At the r²SCAN level, Ta diffusion by exchange with a vacancy in AlRu [Pm-3m] (replacing aluminum, with an aluminum-site vacancy as its partner) (remark: this method missed its lab check; the vacancy wasn't relaxed in its final electronic state) shows an activation energy of diffusion at a fixed vacancy concentration of 4.32 eV.